Calculated properties

PbSi2O5 (C2) by DD-r2SCANH with spin-orbit coupling → calculated electronic band gap 5.58 eV
Pb2PoTe (P4/mmm) by r2SCAN+rVV10 → average volume per atom 35.2 Å3/atom
Be3AgSc3Si2 (P-62m) by r2SCAN meta-GGA → E_form -0.48 eV atom⁻¹
PbHgS2 (C2) by HSE06+D3 → calculated electronic band gap 0.93 eV
OsMg2H6 (R-3) by G0W0 with spin-orbit coupling → calculated electronic band gap 4.94 eV
LiBe2F5 (Ccc2) by r2SCAN+rVV10 → magnetization M 0.00 μB/atom
2H-tungsten disulfide (P63/mmc) by r2SCAN+rVV10 → crystallographic density D_x 7.58 g/cc, energy above the convex hull of competing phases -916 meV atom⁻¹, cohesive energy (E_coh) 5.77 eV atom⁻¹; vs experiment: density 7.6 g/cm³, cohesive energy 5.78 eV per atom
Tl3Ba (Cmcm) by r2SCAN meta-GGA → average volume per atom 33.0 Å3/atom
InGa2Si3S3 (C2/m) by r2SCAN meta-GGA → E_form -0.48 eV atom⁻¹
InTiS2 (R-3m) by r2SCAN meta-GGA → 300 K resistivity of 8-nm-wide square nanowires calculated with the r²SCAN functional 56.0 micro-ohm cm
AlIn4Pt4 (R-3m) by r2SCAN meta-GGA → flat-surface absorptance averaged over the solar spectrum 31 %, negative of the ratio of the real to the imaginary part of the permittivity at 633 nm 0.62, reflectivity R(λ = 633 nm) 63 %, T_vis (daylight, 10 nm thick film) 34 %
spinel cadmium gallate by r2SCAN meta-GGA → highest principal lattice thermal conductivity (LTC) at 300 K from an r2SCAN phonon BTE calculation 11.12 W/(m·K), mean free path above which phonons carry half of the heat at 300 K (Boltzmann transport, r²SCAN) 83.4 nm, directionally averaged lattice thermal conductivity κ_l at 300 K for a monoisotopic composition (Peierls–Boltzmann equation, r2SCAN) 11.23 W/(m·K), four-phonon contribution to the total scattering rate of heat-carrying phonons at 300 K (BTE, r2SCAN) 4 %